DFT results

PET-OMAD-S (machine-learned potential) run on SrPtSbAs (#11) finished: V/N = 24.2 Å^3/atom
DFT-r2SCAN run on RbCrS₂O₈ (#147) finished: V/N = 13.8 Å^3/atom
DFT-r2SCAN run on SnGe (Amm2), -1.5% uniaxial strain along [100] finished: maximum distance from Sn to its first-shell neighbors = 3.531 Å, mean transverse strain ε_trans = 0.558 %
MACE-MPA-0 (machine-learned potential) run on Zr₂Te (#63), biaxially strained by -1.5% in the (010) plane finished: strain energy per atom = 5.192 meV per atom, average in-plane stress (tensile positive) = -2.603 GPa
HISS run on N-Nb₂O₅ (#12), biaxially strained by +1.5% in the (100) plane finished: computed minimum direct band gap = 4.182 eV, direction-averaged hole mass m_h (harmonic mean) = 8.506 m_e; vs lab value: unstrained Nb2O5 (orthorhombic, Pbam): band gap 3.5 eV
HSE06+BSE run on LuAgMo₂O₈ (#164) (remark: doubtful) finished: binding energy E_b of the lowest-energy direct exciton = 1.796 eV, optical gap (lowest bright exciton) = 3.853 eV, refractive index n at 589 nm with electron-hole interaction = 1.999
DFT-PBEsol run on Rh3Co4Ti (Pmm2) finished: E_form = -0.11 eV per atom
optB88-vdW run on Ga3Al3Sb2PAs3 (Cm), -3% uniaxial strain along [100] finished: computed band-gap energy = 0.62 eV